* amorphous InGaZnO4 quenched at 3 K/ps, Zn atom (neighbours O at 1.94, 1.96, 2.11, 2.18 and 2.39 Å; nearest metal Ga at 2.87 Å; 2.77 Å from the defect) at interstitial H (charge 0; as H on metal; nearest metals Zn at 1.8 Å, Zn at 1.9 Å, Ga at 2.5 Å, Zn at 2.8 Å and Ga at 3.2 Å): r2SCAN (remark: a learned potential made the glass; the structure isn't a minimum in HSE06; this form is never the stable one in HSE06) net s spin on the atom (in its PAW sphere) -0.002 electrons, net p spin on the atom (in its PAW sphere) -0.002 electrons, net d spin on the atom (in its PAW sphere) 0.000 electrons